DFT results

With GGA-PBE, we obtain for Ga₄In₄AsP₇ (Pm, no. 6) a ΔHf of -0.3 eV per atom.

With rev-vdW-DF2, we obtain for HSnPO₃ (Cc, no. 9) a ΔHf of -1.6 eV per atom.

Calculations on rutile germania with DFT-LDA (remark: doubtful: it includes the strain energy of another functional's geometry) yield a ΔHf of -2.0 eV per atom. As measured, GeO2 (P42/mnm) has a formation enthalpy of -580 kJ/mol (tetragonal, 298 K).

Calculations on ordered SnS₁.₅Se₀.₅ (Pmc2₁, no. 26) with PBE+D3(BJ) yield a ΔHf of -0.5 eV per atom.

Calculations on Al₂Ru (I4/mmm, no. 139) with GGA-PBE yield a ΔHf of -0.7 eV per atom.

Calculations on WC-type niobium nitride with GGA-PBE yield a ΔHf of -1.2 eV per atom. In experiments on NbN (phase not stated), the formation enthalpy is -237.7 kJ/mol (298 K).

Calculations on NbTa₃Li₄O₁₂ (R3, no. 146) with MACE-MPA-0+D3(BJ) (machine-learned potential) yield a ΔHf of -2.9 eV per atom.

Calculations on BiSbGa₂Te₆ (Pm, no. 6) with SevenNet-0+D3(BJ) (machine-learned potential) yield a ΔHf of -0.2 eV per atom.

With PBE+D3(BJ), we obtain for WSSe (Cm, no. 8) a ΔHf of -0.8 eV per atom.

With MACE-MPA-0+D3(BJ) (machine-learned potential), we obtain for cubic indium phosphide (F4̄3m, no. 216) a ΔHf of -0.2 eV per atom. Experimentally, it has a formation enthalpy of -88.7 kJ/mol (298 K).

With GGA-PBE, we obtain for Ge₂ZrTiO₆ (I4mm, no. 107) a ΔHf of -2.2 eV per atom.

Calculations on In₄AgNi (I422, no. 97) with SevenNet-0 (machine-learned potential) yield a ΔHf of 0.0 eV per atom.

Calculations on CsRbSnI6 (F-43m) with PET-OMAD-S (machine-learned potential) yield a ΔHf of -1.0 eV per atom.

Calculations on AlScBiLaO₆ (R3, no. 146) with GGA-PBE (remark: doubtful: it includes the strain energy of another functional's geometry) yield a ΔHf of -2.8 eV per atom.

With PET-MAD-S 1.6 (machine-learned potential), we obtain for Mo₂WNb (Cmm2, no. 35) a ΔHf of 0.0 eV per atom.

With GGA-PBE, we obtain for Zn₂MgO₃ (Imm2, no. 44) (remark: doubtful: it includes the strain energy of another functional's geometry) a ΔHf of -1.8 eV per atom.